Calculated properties

- interstitial H in amorphous In-Ga-Mg oxide (In:Ga:Mg = 1:1:1), charge -1, with H bonded to In at 1.85 Å, Mg at 2.02 Å, and 2.56 Å from the nearest O: DFT (r2SCAN) (remark: a learned potential made the glass; this method's wavenumbers just missed their lab check) highest harmonic wavenumber of H 1455 cm-1, Bader charge of H -0.54 e
- interstitial H in amorphous Sn-Zn oxide (Sn:Zn = 1:2), charge -1, with H bonded to Zn at 1.63 Å, Zn at 1.78 Å, and 2.45 Å from the nearest O: DFT (r2SCAN) (remark: a learned potential made the glass; this method's wavenumbers just missed their lab check) highest harmonic wavenumber of H 1585 cm-1, Bader charge of H -0.45 e
- interstitial H in amorphous In-Al-Zn oxide (In:Al:Zn = 3:1:2), charge -1, with H bonded to Zn at 1.70 Å, In at 1.86 Å, In at 2.45 Å, and 2.63 Å from the nearest O: DFT (r2SCAN) (remark: a learned potential made the glass; this method's wavenumbers just missed their lab check) highest harmonic wavenumber of H 1482 cm-1, Bader charge of H -0.45 e
- an O vacancy holding one H in amorphous In-W-Zn oxide (In:W:Zn = 3:1:2), charge -1, with H bonded to W at 1.86 Å, Zn at 1.96 Å, In at 2.10 Å, and 2.24 Å from the nearest O: DFT (r2SCAN) (remark: a learned potential made the glass; this method's wavenumbers just missed their lab check) highest harmonic wavenumber of H 1371 cm-1, Bader charge of H -0.47 e